- fragmentation of adsorbed Ni(CH$_2$CHCH$_2$)$_2$ into Ni(CH$_2$CHCH$_2$) and CH$_2$CHCH$_2$ adspecies on Al-terminated NiAl(100): optB88-vdW//rev-vdW-DF2 (remark: this method puts whole depositions too far uphill) reaction energy (each species adsorbed separately) -1.18 eV
- a-InGaZnO (In:Ga:Zn = 5:1:6), O atom (bonded to 1 In, 1 Ga and 2 Zn; 3.39 Å from the defect) at interstitial H (charge +1; as a hydroxyl; nearest metals In at 2.4 Å, Zn at 2.5 Å, In at 2.6 Å, In at 2.7 Å and In at 3.0 Å): HSE06 on r2SCAN geometries (remark: such values missed their lab check; a learned potential made the glass; the sign means little, as η is near 1) quadrupole coupling C_Q of ¹⁷O 3.58 MHz
- N substituting for O near the a-HfO$_2$/a-InGaZn$_4$O$_7$ interface, 4.0 Å into the amorphous InGaZn4O7 from interface 2, at a site bonded to 1 Ga + 2 Zn, Fermi level at the VBM of amorphous InGaZn4O7, against N2 molecules and O2 molecules: HISS (remark: one site in one model; includes a wider rearrangement of the stack; not converged with the cell's size; an unsure charge correction; not checked against measurements) formation energy (charge +5) -7.05 eV
- amorphous In-Zn oxide (In:Zn = 1:1), O atom (bonded to 2 In and 2 Zn; 3.86 Å from the defect) at interstitial H (charge +1; as a hydroxyl; nearest metals In at 2.6 Å, In at 2.7 Å, In at 2.7 Å, In at 2.8 Å and In at 2.9 Å): LAK on r2SCAN geometries (remark: such values missed their lab check; a learned potential made the glass) quadrupole coupling C_Q of ¹⁷O -1.40 MHz